ilmenite sodium metaniobate by DFT (r2SCAN) => bulk modulus 87 GPa [expt.: NaNbO3 (Pbcm): bulk modulus 157.5 GPa (298 K)]
BaHfS3 in Pm-3m by DFT (PBEsol) => bulk modulus 83 GPa
ordered SnS₀.₅Se₀.₅ in R-3m, No. 166 by PET-OMat-S (machine-learned potential) => bulk modulus 51 GPa
As2 Ga4 P1 Sb1 in Pm, No. 6 by DFT (PBE) => bulk modulus 58 GPa